r2SCAN+rVV10 gives C7H14BiNO2S2 [P21] an energy of formation of -0.3 eV per atom. r2SCAN gives La₄Ru₂In₅ [#10] a colour CIELAB (L*) of 80, a colour CIELAB (a*) of 2, a colour CIELAB (b*) of 4 and a colour CIELAB (C*) of 5.